## amorphous HfO2 with 6.7 OH per nm², reaction ZrCp(NMe2)3 → Zr(C5H5)(NMe2)2* + NMe2* (ZrCp(NMe2)3 = (cyclopentadienyl)tris(dimethylamido)zirconium), 1.19 nm² cell
ωB97M-V//r2SCAN+rVV10 results
remark: not checked against measurements; one patch of a glass that a learned potential made
reaction energy to the adsorbed products, relative to the separated reactants: -0.51 eV

## GaN (gallium nitride), fluorine-fluorine pair (F_N–F_N), lowest-energy configuration for each charge state
HSE results
remark: not checked against measurements
algebraically smallest eigenvalue of P_ij, the elastic dipole tensor, in the 0 charge state (positive if the crystal expands): 1.9 eV
intermediate eigenvalue of the elastic dipole tensor in charge state 0 (positive for lattice expansion): 13.3 eV
elastic dipole tensor, max. principal value (q = 0, > 0 for expansion): 20.2 eV

## layer of (100)-oriented o-HfO₂ with an amorphous SiO₂ underlayer, O atom (bonded to 1 O at 1.42 Å and 2 Hf at 2.03 to 2.16 Å; bonded to the added O; 0.1 Å into the orthorhombic HfO2 from the interface) at interstitial O (charge 0; 1.3 Å into the amorphous SiO2 from the interface) in a stack
HSE results
remark: one small model of the interface
oxygen partial atomic charge (IAO scheme, ground state): -0.38 e

## hexagonal Cd₂Ca [No. 194], DFT-r2SCAN optimised crystal structure
LAK results
resistivity–mean free path product for transport along a, constant-λ approximation: 19.3 ×10⁻¹⁶ Ω m²
resistivity–mean free path product for transport along c, constant-λ approximation: 19.3 ×10⁻¹⁶ Ω m²
constant-mean-free-path ρλ (harmonic mean over the three principal axes): 19.3 ×10⁻¹⁶ Ω m²

## amorphous 1:4:1 indium-gallium-zinc oxide, O atom (neighbours Ga at 1.86 Å (which has 4 O), Ga at 2.02 Å (6 O), Ga at 2.13 Å (5 O), Ga at 2.20 Å (4 O); 2.82 Å from the defect) at an O vacancy holding two H (charge 0; as two H on metals; the missing O was bonded to 1 In and 2 Ga; nearest metals Ga at 2.1 Å, Ga at 2.4 Å, In at 2.5 Å, Ga at 2.9 Å and Ga at 3.3 Å)
r2SCAN ΔSCF results
remark: not checked against measurements; a learned potential made the glass
O 1s BE shift vs. mean O BE of the defect-free film: -0.10 eV

## aqueous cleavage of the Sb-O bond of Sb(OH)2-OSb(OH)2 (a cluster model of the native oxide of a III-V compound of Sb) by F⁻, 3 additional explicit H₂O, etchant at 1 mol L⁻¹, associative reaction path
PBE0-D3(BJ)/SMD//B3LYP-D4 results
remark: this method missed its lab check
Gibbs energy of activation at 25 °C taken as the largest increase from the reactants or any preceding minimum: 55.6 kJ mol⁻¹
log10 of the per-bond transition state theory rate in s⁻¹ at 25 °C in 1 M etchant: 3.1

## cubic Ni (nickel) [No. 225], [110] tensile deformation with full transverse and shear relaxation
GGA-PBEsol results
remark: this method missed its lab check
tensile σ_ideal (first true-stress peak): 11.5 GPa
theoretical strength as a fraction of the modulus of elasticity E: 0.039

## Σ41 (540)[001] symmetric tilt grain boundary in CsCl-type RuAl
LDA + Landauer transport results
remark: the same calculation in r2SCAN missed its lab check on pure metals' clean boundaries; a lower structure may exist; may depend on the cell's size; its magnetic state is unsure
spin-up resistance-area product: 1.08 fΩ m²
spin-down channel area-specific resistance: 1.08 fΩ m²

## cubic Rh (rhodium) [No. 225], substitutional lanthanum atom
r2SCAN + defect scattering theory results
Δρ_0/c in the dilute limit: 3.59 μΩ cm per at.%

## amorphous 1:3:6 indium-gallium-zinc oxide, O atom (of those within 4 Å) whose 1s level changes most at an O vacancy holding one H (charge -1; with two electrons trapped on metals)
LAK ΔSCF on r2SCAN geometries results
remark: not checked against measurements; a learned potential made the glass; without the cell's charged background, about 0.2 eV higher per unit of positive charge; some sites may ionize in a larger cell; some sites aren't minima in HSE06; some sites include a lasting rearrangement of the glass; most sites are probably less stable than at charge +1
mean O 1s binding energy of 12 sites minus that of all O atoms in the defect-free film: -0.46 eV
E_b(O 1s, lowest of 12 sites) − E_b(O 1s, defect-free film mean): -1.14 eV
ΔBE(O 1s) relative to the O mean in the defect-free film (max of 12 sites): 0.18 eV

## O at an interstitial site in amorphous In-Zn oxide (In:Zn = 2:1 at. ratio), site relaxing to a peroxide at q = 0, first O: d(O–In) = 2.07, 2.37 Å, second O: d(O–Zn) = 2.02 Å, d(O–In) = 2.26, 2.28 Å
r²SCAN results
remark: a learned potential made the glass; not checked against measurements, and a related check on crystals missed; the RPA puts such levels lower in energy; one site in one model; includes a lasting rearrangement of the glass
(0/−2) defect level below the bottom of the conduction band: 0.74 eV

## gas-phase reaction WO(OH)4 → WO(OH)3 + OH
a collision-limit estimate on PBE0-D3(BJ) results
remark: not checked against measurements
upper bound on log10(k∞/s⁻¹) at 200 °C: -24.0
upper bound on log10(k∞/s⁻¹) at 300 °C: -16.6
upper bound on log10(k∞/s⁻¹) at 400 °C: -11.5